First-principles data

ZnO(0001) (wurtzite, hydroxylated, 5.6 bridging OH/nm²), surface O atom (bonded to H and 2 Zn; accepting an H bond from O; 0.2 Å above the adsorbate-free surface's top heavy atom) beside the adsorbed product of the step O-H* + GaEt3 → O-GaEt2* + C2H6, adsorbed at a surface density of 0.92 × 10¹⁴ per cm² by PBEsol ΔSCF on r²SCAN+rVV10 geometries (remark: its lab check passed, but had no case like this; the slab has an unscreened polarization field; the slab's own field lowers the top's lines by roughly 0.2 eV against the substrate's; the product may have lower forms) -> O 1s binding energy (referenced to the vacuum level of the adsorbate-free surface, calibrated to one measured line) 534.51 eV, O 1s core-level shift with respect to the substrate line 0.99 eV
dissociative electron ionisation of an isolated TiCl3(NH3) molecule into TiCl3⁺, neutral NH3 and 2 outgoing electrons by B2GP-PLYP-D3(BJ)//ωB97X-D3(BJ) (remark: not checked against measurements) -> minimum energy thermochemically required for the reaction at 0 K 10.03 eV
gas-phase dissociative ionization e⁻ + Hf(OiPr) → Hf + OiPr⁺ (rearranged) + 2 e⁻ by B2GP-PLYP-D3(BJ)//ωB97X-D3(BJ) (remark: not checked against measurements; an atom's spin-orbit lowering may be too small) -> minimum energy thermochemically required for the reaction at 0 K 11.02 eV
a-InGaZnO4 at a low density of 5.53 g/cm³, Zn atom (bonded to 5 O; 3.75 Å from the defect) at an O vacancy (charge +2; the missing O was bonded to 2 In, 1 Ga and 1 Zn; nearest metals Ga at 2.2 Å, In at 2.3 Å, In at 2.6 Å, Zn at 3.7 Å and Zn at 3.7 Å) by LAK on r²SCAN geometries (remark: such values missed their lab check; a learned potential made the glass; includes a lasting rearrangement of the glass; the sign means little, as η is near 1) -> zinc-67 quadrupolar coupling C_Q -18.7 MHz